When tetragonal W3Mo4Cr (P4/mmm) is calculated with r2SCAN, the V/N is 15.3 Å^3/atom.
When Pm2GaSbO7 (Imma) is calculated with HSE06 (remark: 4f levels left out), the calculated direct band gap is 4.11 eV, the calculated Eg^SOC is 4.11 eV and the calculated SOC-corrected minimum direct gap is 4.11 eV.
We ran HSE06 on rhombohedral Y8ZnTe4Se3 (R-3m) and found that its calculated Eg^SOC is 0.00 eV.
We ran r2SCAN+rVV10 shifted to the HSE06 gap on monoclinic Na2ThSnSe4 (P2/m) and found that its n (λ = 589 nm, E nearly ⊥ bc) is 2.73, its nb(589 nm) is 3.12 and its n at 589 nm along the indicatrix axis 4° from the crystallographic c axis is 3.29.